Computed values

Crystal  Space group  Functional  Formation energy [eV/atom]  experiment
Ta4TeSe4S3  R3m  r²SCAN+D4  -1.0  -
tantalum carbide Ta7C6  I4/mmm  DFT-r2SCAN  -0.6  -
TiMn2Co4Sb3  I-4m2  DFT-r2SCAN  -0.3  -
CuSi2N3  Cc  DFT-r2SCAN  -0.8  -
SrLi2GeS4  I-42m  DFT-r2SCAN  -1.4  -
Y3CuSb3  P3m1  DFT-r2SCAN  -1.1  -
zinc palladium tantalum oxide Zn7PdTa16O48  C2/m  r²SCANh  -2.8  -
magnesium platinum gallium antimonide Mg3Pt6Ga2Sb  I4/mmm  DFT-r2SCAN  -0.7  -
lead oxide PbO  P42/mcm  r²SCAN+rVV10  -1.2  PbO (phase not stated): formation enthalpy -217.32 kJ/mol (298.15 K)
Ni2Si3  P-3m1  DFT-r2SCAN  -0.2  -
MoVZn2RbO8  P21/c  r²SCAN+U  -2.1  -
NiAs-type VP  -  r²SCAN+rVV10  -0.9  formation enthalpy -255.2 kJ/mol (298 K, relative to red phosphorus)